Simulation summary

When Zn2ScY (space group P4/mmm, no. 123) is calculated with r2SCAN, the average Y Bader charge is 1.47 e, the average Sc Bader charge is 1.45 e and the average Zn Bader charge is -1.46 e.
We ran r2SCAN on Ga2Sc4O (space group P21/m, no. 11) and found that its average Sc Bader charge is 1.48 e, its average Ga Bader charge is -2.25 e and its average O Bader charge is -1.43 e.
We ran r2SCAN on InGa2N3 (space group Cc) and found that its average In Bader charge is 1.54 e, its average Ga Bader charge is 1.63 e and its average N Bader charge is -1.60 e.
We ran r2SCAN+rVV10 on C13H18N8 (space group P-1, no. 2) and found that its average C Bader charge is 0.59 e, its average H Bader charge is 0.10 e and its average N Bader charge is -1.19 e.
We ran r2SCAN on YMnRu (space group Imma) and found that its average Y Bader charge is 1.51 e, its average Mn Bader charge is -0.10 e and its average Ru Bader charge is -1.40 e.
When Pt3Rh3Ti2 (space group Pmmm, no. 47) is calculated with r2SCAN, the average Ti Bader charge is 1.63 e, the average Rh Bader charge is -0.35 e and the average Pt Bader charge is -0.74 e.
When Mn2La3Ge7 (space group Cmmm, no. 65) is calculated with r2SCAN, the average La Bader charge is 1.48 e, the average Mn Bader charge is 0.30 e and the average Ge Bader charge is -0.72 e.
When Ga2Co2YLa (space group P-3m1, no. 164) is calculated with r2SCAN, the average La Bader charge is 1.39 e, the average Y Bader charge is 1.62 e, the average Co Bader charge is -0.73 e and the average Ga Bader charge is -0.77 e.
When Zn5Pd6V (space group Cmmm, no. 65) is calculated with r2SCAN, the average V Bader charge is 1.14 e, the average Pd Bader charge is -0.55 e and the average Zn Bader charge is 0.43 e.
When ScNbCo (space group C2/m) is calculated with r2SCAN, the average Sc Bader charge is 1.45 e, the average Nb Bader charge is 0.23 e and the average Co Bader charge is -1.69 e.
When FeMo5 (space group Cmmm, no. 65) is calculated with r2SCAN, the average Mo Bader charge is 0.02 e and the average Fe Bader charge is -0.09 e.
We ran r2SCAN+rVV10 on C12H14N2O3S (space group P-1, no. 2) and found that its average C Bader charge is 0.15 e, its average H Bader charge is 0.09 e, its average O Bader charge is -1.34 e, its average N Bader charge is -1.44 e and its average S Bader charge is 3.82 e.
We ran r2SCAN on Al4GaPd3Y2 (space group P-4m2, no. 115) and found that its average Y Bader charge is 1.74 e, its average Pd Bader charge is -2.64 e, its average Ga Bader charge is -1.15 e and its average Al Bader charge is 1.40 e.
When In6MgSc5 (space group Immm, no. 71) is calculated with r2SCAN, the average Sc Bader charge is 1.28 e, the average Mg Bader charge is 1.44 e and the average In Bader charge is -1.31 e.
We ran r2SCAN on Ga3AuPt4La2 (space group P-4m2, no. 115) and found that its average La Bader charge is 1.68 e, its average Pt Bader charge is -1.06 e, its average Au Bader charge is -0.54 e and its average Ga Bader charge is 0.47 e.
When Ti4SnC3 (space group P63/mmc) is calculated with r2SCAN, the average Ti Bader charge is 1.65 e, the average Sn Bader charge is -0.85 e and the average C Bader charge is -1.91 e.